DFT results

1. Ru(0001) slab with an ordered (2×2) overlayer of O adatoms in threefold hcp positions (¼ monolayer), surface Ru atom (bonded to O and 9 Ru, and to N of the adsorbate; 1.0 Å below the adsorbate-free surface's top heavy atom) beside intact adsorbed NH2, adsorbed at a surface density of 0.99 × 10¹⁴ per cm²: r2SCAN on r2SCAN+rVV10 geometries ground-state partial charge on Ru from Bader analysis 0.37 e, Bader atomic charge q(Ru) in the core-hole final state, hole charge counted 0.05 e